N12 gives the (11-20) facet of BiSF in P6_3mc, #186 (thickness t = 8.1 Å) (remark: doubtful: it includes the strain energy of another functional's geometry) a specific surface energy of 0.35 J m-2.
GGA-PBEsol gives La2CoSi in R3m a cell volume per atom of 26.7 A^3/atom.
GGA-PBEsol predicts that Cs4Cu3AgO4 in Fmm2, #42 has a polycrystalline shear modulus in the Voigt-Reuss-Hill approximation of 9.15 GPa, a Hill Young's modulus EH of 24.58 GPa, a frequency of the highest optical mode at Γ in the computed cell of 606.0 cm-1, a mixing enthalpy with respect to I4/mmm CsAgO and I4/mmm CsCuO of -0.002 meV atom⁻¹, a Voigt-Reuss-Hill Poisson ratio ν_VRH of 0.344 and a longitudinal sound velocity vl (polycrystalline) of 2.746 km s⁻¹.
HSE gives S substituting for C in Sc3CP in Cmcm (1 in 6) (remark: doubtful: it includes the strain energy of another functional's geometry) a ΔE_sub of -2.42 eV.